| Crystal | Case | Method | Remark | Initial-state O 1s binding-energy shift (relative to its element's mean in the defect-free film) [eV] | Initial-state O 1s binding-energy shift (relative to the same atom without the defect) [eV] |
|---|---|---|---|---|---|
| amorphous mixed oxide of indium, gallium and zinc in the atomic proportions 1:4:1 | O atom (bonded to 2 Ga and 1 Zn; 1.58 Å from the defect) at an O vacancy holding two H (charge +2; as one H on metal and a hydroxyl; the missing O was bonded to 1 In and 2 Ga; nearest metals Ga at 1.6 Å, Ga at 2.0 Å, In at 2.6 Å, Ga at 3.2 Å and Ga at 3.3 Å) | r2SCAN meta-GGA | not checked against measurements; a learned potential made the glass; without the cell's charged background, about 0.2 eV higher per unit of positive charge; with the core hole its sign may differ | 0.38 | 0.36 |
| amorphous mixed oxide of indium, gallium and zinc in the atomic proportions 2:2:1 | O atom (bonded to 1 In, 1 Ga and 1 Zn; 3.05 Å from the defect) at interstitial H (charge +1; as a hydroxyl; nearest metals In at 2.6 Å, In at 2.8 Å, In at 2.9 Å, In at 3.0 Å and Ga at 3.1 Å) | r2SCAN meta-GGA | not checked against measurements; a learned potential made the glass; without the cell's charged background, about 0.2 eV higher per unit of positive charge; with the core hole its sign may differ | 0.20 | 0.15 |
| amorphous InGaZnO4 quenched at 3 K/ps | O atom (bonded to 1 In and 1 Ga; 3.28 Å from the defect) at an O vacancy (charge 0; the missing O was bonded to 1 In, 1 Ga and 2 Zn; nearest metals Ga at 1.7 Å, Zn at 1.7 Å, In at 2.6 Å, Zn at 2.8 Å and Ga at 3.7 Å) | r2SCAN meta-GGA | not checked against measurements; a learned potential made the glass; with the core hole its sign may differ | -0.65 | -0.05 |
| amorphous In-Ga-O with In:Ga = 1:2 | O atom (bonded to 2 In and 2 Ga; 3.53 Å from the defect) at interstitial H (charge +1; as a hydroxyl; nearest metals Ga at 2.3 Å, In at 2.5 Å, Ga at 2.7 Å, Ga at 2.8 Å and In at 3.1 Å) | r2SCAN meta-GGA | not checked against measurements; a learned potential made the glass; without the cell's charged background, about 0.2 eV higher per unit of positive charge; with the core hole its sign may differ | 0.61 | 0.13 |
| amorphous In-Zn oxide (In:Zn = 1:1) | O atom (bonded to 4 In; 3.99 Å from the defect) at interstitial H (charge -1; as a hydroxyl; nearest metals In at 2.3 Å, In at 2.7 Å, Zn at 2.8 Å, In at 2.8 Å and Zn at 3.0 Å) | r2SCAN meta-GGA | not checked against measurements; a learned potential made the glass; it may ionize in a larger cell; metals trap two of the electrons, and in HSE06 such forms are almost never as stable as charge +1; includes a lasting rearrangement of the glass; without the cell's charged background, about 0.2 eV higher per unit of positive charge; with the core hole its sign may differ | 0.19 | -0.22 |
| amorphous In-Zn-O with In:Zn = 1:3 | O atom (bonded to 1 In and 3 Zn; 2.91 Å from the defect) at interstitial H (charge -1; as H on metal; nearest metals Zn at 1.7 Å, Zn at 1.7 Å, Zn at 2.6 Å, Zn at 2.6 Å and Zn at 2.7 Å) | r2SCAN meta-GGA | not checked against measurements; a learned potential made the glass; usually not the lowest form at this charge; without the cell's charged background, about 0.2 eV higher per unit of positive charge; with the core hole its sign may differ | -0.28 | -0.35 |
| amorphous In-Ga-Zn oxide (In:Ga:Zn = 4:2:3) | O atom (neighbours Ga at 1.84 Å (which has 3 O), Zn at 1.90 Å (4 O), In at 2.08 Å (5 O); 2.02 Å from the defect) at an O vacancy holding one H (charge +1; as H on metal; the missing O was bonded to 2 In and 2 Ga; nearest metals Ga at 1.8 Å, Ga at 2.1 Å, In at 2.5 Å, In at 2.5 Å and Zn at 3.2 Å) | r2SCAN meta-GGA | not checked against measurements; a learned potential made the glass; without the cell's charged background, about 0.2 eV higher per unit of positive charge; with the core hole its sign may differ | 0.16 | 0.57 |
| amorphous In-Ga-O with In:Ga = 1:1 | O atom (neighbours Ga at 1.90 Å (which has 5 O), In at 2.20 Å (5 O), In at 2.23 Å (6 O), In at 2.34 Å (5 O); 3.64 Å from the defect) at an O vacancy holding one H (charge -1; as H on metal; the missing O was bonded to 1 In and 2 Ga; nearest metals Ga at 1.9 Å, Ga at 2.0 Å, In at 2.2 Å, In at 3.1 Å and Ga at 3.2 Å) | r2SCAN meta-GGA | not checked against measurements; a learned potential made the glass; it may ionize in a larger cell; metals trap two of the electrons, and in HSE06 such forms are almost never as stable as charge +1; without the cell's charged background, about 0.2 eV higher per unit of positive charge; with the core hole its sign may differ | 0.00 | -0.29 |
| amorphous mixed oxide of indium, gallium and zinc in the atomic proportions 2:1:1 | O atom (of a hydroxyl; neighbours Zn at 2.03 Å (which has 4 O), In at 2.21 Å (5 O), In at 2.38 Å (7 O); H at 0.969 Å; 0.97 Å from the defect) at an O vacancy holding two H (charge +2; as one H on metal and a hydroxyl; the missing O was bonded to 3 In and 1 Zn; nearest metals Zn at 1.8 Å, In at 2.1 Å, In at 2.4 Å, In at 2.4 Å and Ga at 3.8 Å) | r2SCAN meta-GGA | not checked against measurements; a learned potential made the glass; without the cell's charged background, about 0.2 eV higher per unit of positive charge; with the core hole its sign may differ | 1.14 | 1.86 |
| amorphous mixed oxide of indium, gallium and zinc in the atomic proportions 3:1:2 | O atom (bonded to 2 In and 2 Zn; 3.37 Å from the defect) (the lower in shift of 2 such) at an O vacancy holding one H (charge +1; as H on metal; the missing O was bonded to 3 In; nearest metals In at 2.1 Å, In at 2.2 Å, In at 2.6 Å, Zn at 3.3 Å and Zn at 3.5 Å) | r2SCAN meta-GGA | not checked against measurements; a learned potential made the glass; without the cell's charged background, about 0.2 eV higher per unit of positive charge; with the core hole its sign may differ | -0.12 | -0.05 |
| amorphous mixed oxide of indium, gallium and zinc in the atomic proportions 5:1:3 | O atom (bonded to 3 In and 1 Zn; to 3 In without the defect; 3.86 Å from the defect) at interstitial H (charge -1; as a hydroxyl; nearest metals Zn at 2.4 Å, Zn at 2.4 Å, In at 2.7 Å, In at 2.7 Å and Ga at 2.7 Å) | r2SCAN meta-GGA | not checked against measurements; a learned potential made the glass; it may ionize in a larger cell; metals trap two of the electrons, and in HSE06 such forms are almost never as stable as charge +1; without the cell's charged background, about 0.2 eV higher per unit of positive charge; with the core hole its sign may differ | -0.09 | 0.45 |
| amorphous In-Ga-Zn oxide (In:Ga:Zn = 1:3:6) | O atom (bonded to 1 In, 1 Ga and 2 Zn; 3.65 Å from the defect) at an O vacancy (charge 0; the missing O was bonded to 2 Ga and 1 Zn; nearest metals Ga at 1.3 Å, Ga at 1.3 Å, Zn at 3.0 Å, Zn at 3.0 Å and Zn at 3.5 Å) | r2SCAN meta-GGA | not checked against measurements; a learned potential made the glass; includes a lasting rearrangement of the glass; with the core hole its sign may differ | -0.42 | -0.14 |